Computed values

When a Zn atom (bonded to 5 O; 2.44 Å from the defect) at interstitial H (charge +1; as a hydroxyl; nearest metals Zn at 2.4 Å, Zn at 2.4 Å, Zn at 2.4 Å, In at 2.5 Å and In at 2.7 Å) in amorphous ternary oxide containing indium and zinc in a mole ratio of 1 to 3 is calculated with HSE06 on r²SCAN geometries (remark: such values missed their lab check; a learned potential made the glass), the ⁶⁷Zn C_Q is 11.9 MHz.
When the initial uptake of MoO2Cl2 after the inhibitor (dimethylamino)trimethylsilane (100 Pa; a full layer wherever it stays) on uncovered Mo(110) compared with OH/NH-terminated β-Si₃N₄(0001) (6.0 and 6.0 per nm² respectively) (10 Pa precursor partial pressure) is calculated with transition-state theory on rev-vdW-DF2//r²SCAN+rVV10 (no better than guessing on published processes) (remark: this method missed its lab check on sticking probabilities; first steps on ideal surfaces, not a film's selectivity; the slab has a lower form; this approach missed its lab check on selectivity; uptake on Mo(110) may be too high; uptake on hydroxylated Si3N4 is rough), the decimal log of the ratio of uptake rates on Mo(110) and on OH-terminated Si₃N₄ at 250 °C is 14.3, the decimal log of the ratio of uptake rates on Mo(110) and on OH-terminated Si₃N₄ at 400 °C is 12.0 and the decimal log of the ratio of uptake rates on Mo(110) and on OH-terminated Si₃N₄ at 550 °C is 10.5.
When RhSi [P2₁/c] (r²SCAN geometry, a < b < c setting) is calculated with r²SCAN + spin-orbit coupling + Boltzmann transport with a constant relaxation time (remark: the same calculation in r2SCAN missed its lab check on Hall coefficients for a constant mean free path), the ordinary Hall effect (OHE) coefficient averaged over orientations at 295 K (weak field, negative for electrons) is 18.9 ×10⁻¹⁰ m³/C.
When the gas-phase dissociative ionization e⁻ + Mg(vinyl)Cl → MgCl⁺ + C2H3 + 2 e⁻ is calculated with r²SCAN-D4//ωB97X-D3(BJ) (remark: not checked against measurements), the thermochemical onset at 0 K is 10.53 eV.
We ran DFT-LDA on polar orthorhombic (Pca21) Hf0.5Zr0.5O2 with Ge on 6.25% of the cation sites and Ti on 6.25% of the cation sites (stress-free, one quasi-random Hf14Zr14Ge2Ti2O64 cell, single domain, axis 1 the long one and 3 along the polarization as counted from fluorite) (remark: not checked against measurements) and found that its e31 is -2.51 C/m2, its e32 is -2.15 C/m2, its e15 is -0.35 C/m2 and its e24 is 0.93 C/m2.
We ran r2SCAN meta-GGA on carbon replacing oxygen paired with carbon replacing oxygen in ordered Hf₀.₅Zr₀.₅O₂ [Pc] (polar orthorhombic phase, Hf and Zr in alternate (001) planes, charge -2, on the O site with 2 Hf at 2.12 to 2.24 Å and 2 Zr at 2.15 to 2.26 Å and the O site with 2 Zr at 2.03 to 2.16 Å and 1 Hf at 2.13 Å, atom: C with 1 C at 1.52 Å, 3 Zr at 2.16 to 2.74 Å and 1 Hf at 2.24 Å, part of the defect) and found that its C Bader charge q (ground state) is -1.33 e.
When a Ga atom (neighbours O at 1.83, 1.83, 1.84, 1.96 and 2.25 Å; nearest metal In at 2.95 Å; 3.95 Å from the defect) at interstitial H (charge 0; as H on metal; nearest metals In at 1.9 Å, Ga at 2.3 Å, In at 2.5 Å, Ga at 2.9 Å and In at 3.1 Å) in amorphous In-Ga oxide (In:Ga = 1:1) is calculated with HSE06 on r²SCAN geometries (remark: a learned potential made the glass; the structure isn't a minimum in HSE06; this form is never the stable one in HSE06), the s-orbital spin population in the atom's PAW sphere is -0.002 electrons, the on-site p spin magnetisation within the PAW radius is 0.001 electrons and the spin-up minus spin-down d occupation in the atom's PAW sphere is 0.002 electrons.
We ran r²SCAN+rVV10 on bis(ethylbenzene)molybdenum adsorbed on a full inhibitor layer of acetylacetone (enol) (bound by Hacac + OH* → C5H7O2* + H2O; 3.6 per nm²) on amorphous Al₂O₃ surface with an OH density of 7.2 nm⁻² (supercell area of 1.11 nm²) (remark: not checked against measurements; crowded by its periodic images; one patch of a glass that a learned potential made; the slab has a lower form) and found that its molecular ΔE_ads (negative for binding) is -0.82 eV.
When the gas-phase reaction BiH3 + H2O → BiH2(OH) + H2 is calculated with ωB97M-V//PBE0-D3(BJ) (remark: not checked against measurements), the ΔH_rxn at 298 K is 25.9 kJ mol⁻¹, the reaction Gibbs free energy at 298 K and 1 bar is 30 kJ mol⁻¹, the reaction Gibbs free energy at 500 K and 1 bar is 32 kJ mol⁻¹ and the reaction Gibbs free energy at 700 K and 1 bar is 33 kJ mol⁻¹.
We ran DFT (PBEsol) on Ti_Hf in the TiN(001)–m-HfO₂(010)–TiN(001) capacitor stack with 3.7 surplus O per nm² (3.2 angstrom from the electrode's outer atomic plane at interface no. 1, inside monoclinic HfO₂, bonding partners 6 O, 9.4×10¹³ per square centimetre) (remark: one site in one model) and found that its Bader electrons gained by the electrode from the defect is 0.04 and its charge state of the Ti atom by Bader charge partitioning is 2.21 e.
When S migration by the interstitial mechanism in Al3Sc [Pm-3m] (under 1 bar of S2, as if the solution stayed dilute and no compound formed) is calculated with PBEsol + harmonic transition-state theory on rescaled r²SCAN geometries and vibrations (remark: not checked against measurements), the common logarithm of the permeability coefficient in atoms per metre per second at 100 °C is -9.2, the common logarithm of the permeability coefficient in atoms per metre per second at 400 °C is 2.7 and the common logarithm of the permeability coefficient in atoms per metre per second at 800 °C is 8.3.
We ran rev-vdW-DF2 on the reaction Co(acac)2(g) + H2(g) → Co(s) + 2 CH3CCH(g) + C2H4(g) + 2 CO(g) + 2 H2O(g) (acac: acetylacetonate) (remark: this method missed its lab check, putting depositions too far uphill) and found that its ZPE-uncorrected reaction energy (electronic energies only) is 6.14 eV, its reaction Gibbs energy at 200 °C with all gaseous species at partial pressures of 1 bar is 1.76 eV, its reaction Gibbs energy at 300 °C with all gaseous species at partial pressures of 1 bar is 0.91 eV and its reaction Gibbs energy at 400 °C with all gaseous species at partial pressures of 1 bar is 0.08 eV.
When an O atom (bonded to 2 Ga and 1 Zn; 2.70 Å from the defect) at interstitial H (charge -1; as H on metal; nearest metals Ga at 1.6 Å, Zn at 2.0 Å, Zn at 2.4 Å, Ga at 3.1 Å and Zn at 3.1 Å) in non-crystalline InGaZnO₄ formed by cooling at 3 kelvin per picosecond is calculated with r2SCAN meta-GGA (remark: not checked against measurements; a learned potential made the glass; usually not the lowest form at this charge; without the cell's charged background, about 0.2 eV higher per unit of positive charge; with the core hole its sign may differ), the initial-state ΔBE(O 1s) vs. the O mean in the defect-free film is 0.11 eV and the defect-induced initial-state shift in the O 1s binding energy of the same atom is 0.08 eV.
When the reaction Ge-H* + InMe3 → Ge-InMe2* + CH4 (ligand exchange on a hydrogen-ended surface) on Ge(100)-2×1 with both atoms of every dimer capped by a single H (surface supercell of 1.28 nm²) is calculated with transition-state theory on r²SCAN+rVV10 (remark: not checked against measurements), the lg(k/s⁻¹), adsorbed state → TS, at 300 °C is 5.3 and the lg(k/s⁻¹), adsorbed state → TS, at 400 °C is 6.4.
We ran ωB97M-V//ωB97X-D3(BJ) on the gas-phase dissociative ionization e⁻ + AlMeI2 → AlMeI + I⁺ + 2 e⁻ (remark: not checked against measurements) and found that its thermochemical onset at 0 K is 13.85 eV.
When CdY₂Ge₂ [P4/mbm] (after r2SCAN structural relaxation) is calculated with LAK + Boltzmann transport with a constant mean free path (remark: not checked against measurements), the transverse Lorentz-force magnetoresistance Δρ/ρ (mean over three axes, B × MFP = 100 T nm) is 2.2 %, the transverse Lorentz-force magnetoresistance Δρ/ρ (mean over three axes, B × MFP = 1000 T nm) is 55 %, the orbital Δρ/ρ (B ∥ I, three-axis average, Bℓ = 100 T nm) is 0.92 % and the orbital Δρ/ρ (B ∥ I, three-axis average, Bℓ = 1000 T nm) is 17 %.